{"compound": "potassium sodium telluride (KNaTe2)", "space_group": "P6_3/mmc", "method": "r²SCAN+rVV10", "calculated density [g/cm^3]": 3.56, "decomposition energy ΔEd (compound minus competing phases) [meV atom⁻¹]": 58, "atomisation energy per atom [eV atom⁻¹]": 2.66}
{"compound": "CaCu4Al intermetallic", "space_group": "Cmmm", "method": "BEEF-vdW", "heat of formation [eV atom⁻¹]": -0.22}
{"compound": "As2Ca2Ga2S", "space_group": "P-3m1", "method": "r2SCAN meta-GGA", "frequency of the highest optical mode at q = 0 neglecting LO–TO splitting [cm^-1]": 283, "position of the strongest IR band [cm^-1]": 224, "fraction of the total IR intensity in the strongest line [%]": 47, "integrated molar absorption coefficient of the strongest IR line [km/mol per formula unit]": 1326, "total integrated infrared absorption intensity per unit volume [km/mol per Å³]": 17.74}
{"compound": "lithium cadmium vanadium oxide (LiCdVO4)", "space_group": "Cmcm", "method": "r2SCAN meta-GGA", "optical dielectric constant": 3.82, "minimum optical vibrational frequency [cm^-1]": 98, "maximum phonon frequency ω_max at Γ (with NAC) [cm^-1]": 938, "in-phase vibration frequency of Li and its periodic replicas [cm^-1]": 366}